Calculated properties

compound; system; theory; remark; result
surface reaction Mo(CH2CHCHCH2)3(ads) + O(ads) → Mo(CH2CHCHCH2)2(ads) + CH2CHCH(CH2)O(ads) on Mo(110); -; r²SCAN+rVV10//rev-vdW-DF2; this method puts whole depositions too far uphill; energy of reaction with all species adsorbed separately 1.46 eV
reaction Al(C2H5)2(dmap)* → Al(C2H5)(dmap)* + C2H5* on Al-terminated Ni2Al3(10-11); dmap: 1-dimethylamino-2-propoxide; r²SCAN+rVV10//rev-vdW-DF2; this method puts whole depositions too far uphill; energy of reaction with all species adsorbed separately -0.64 eV
GeS2 (amorphous); reaction Ge-S + H2 → Ge-H + H-S of one molecule with one Ge-S bond, mean over 3 typical bonds; rev-vdW-DF2 on r²SCAN+rVV10 geometries; "the same calculation in r2SCAN+rVV10 missed its lab check on reaction energies; a learned potential made the glass"; energy of the product minus that of the free molecule plus the empty glass 0.45 eV
reaction Cu(P(CH3)3)(acac)* → Cu(CH3C(O)CHC(CH2)O)(P(CH3)3)* + H* on Cu(111); acac: acetylacetonate; rev-vdW-DF2; this method puts whole depositions too far uphill; energy of reaction with all species adsorbed separately 0.33 eV
H-transfer step from adsorbed CCCH2CH2C(O)O to the Ir(100) surface, CCCH2CH2C(O)O* → CCCH2CHC(O)O* + H*; -; rev-vdW-DF2; not checked against measurements; energy of reaction with all species adsorbed separately 0.01 eV
the reaction IrF* → Ir* + F* on Si-terminated IrSi(011) (axes b < a < c) precovered with 5.1 F per nm²; 1.57 nm² cell; rev-vdW-DF2; "this method puts whole depositions too far uphill; the surface itself rearranges; the layer rearranges into a higher form than its reference, and a lower one may exist; an adsorbed state may be short-lived"; energy of reaction with all species adsorbed separately 0.16 eV
amorphous ZnSnO3; reaction Sn-O + H2 → Sn-H + H-O of one molecule with one Sn-O bond, at one 2 Å bond picked as typical, with the attacked Sn bonded to 5 O, and the leaving O to 2 Sn and 1 Zn at angles of 126° and 132° to the bond; r²SCAN+rVV10; "this method missed its lab check on reaction energies; a learned potential made the glass; the search is unsure in glasses with a metal; reducing the cations instead may be far more favourable; the attacked bond doesn't fully break"; energy of the product minus that of the free molecule plus the empty glass 0.98 eV
a-SiO2 (normal density, bond-switching model); reaction Si-O + HCl → Si-Cl + H-O of one molecule with one Si-O bond, at one 1.64 Å bond picked for a low transition state, with the attacked Si bonded to 4 O, and the leaving O to 2 Si at an angle of 113° to the bond; r²SCAN+rVV10; "this method missed its lab check on reaction energies; the glass is a bond-switching model"; energy of the product minus that of the free molecule plus the empty glass 0.35 eV
surface reaction CHCHCCHCCH(ads) + O(ads) → CHCCHCCHC(ads) + OH(ads) on Rh(100); -; r²SCAN+rVV10//rev-vdW-DF2; not checked against measurements; energy of reaction with all species adsorbed separately -0.01 eV
amorphous La2Hf2O7; reaction Hf-O + H2O → Hf-OH + H-O of one molecule with one Hf-O bond, at one 2.27 Å bond picked as typical, with the attacked Hf bonded to 6 O, and the leaving O to 2 Hf and 2 La at angles of 90°, 97° and 171° to the bond; r²SCAN on r²SCAN+rVV10 geometries; "the same calculation in r2SCAN+rVV10 missed its lab check on reaction energies; a learned potential made the glass; other bonds change too; the search is unsure in glasses with a metal; the molecule falls apart with no barrier; the energy may include a settling of the glass"; energy of the product minus that of the free molecule plus the empty glass -0.29 eV
elementary step MoBr4* + SiCl3* → MoBr3* + SiBrCl3* on Si-terminated Mo5Si3(110); -; r²SCAN+rVV10//rev-vdW-DF2; this method puts whole depositions too far uphill; energy of reaction with all species adsorbed separately -0.55 eV
otherwise H-covered C(001)-2×1 (diamond); reaction F* + H* → HF(g) (recombinative desorption) at the two atoms of one dimer (C-F and C-H), 1.01 nm² cell; RPBE//r²SCAN+rVV10; not checked against measurements; "net reaction energy to the desorbed, separated products 2.53 eV; energy of reaction to the adsorbed products (desorption not included) 2.28 eV; energy required to desorb the gaseous product 0.25 eV"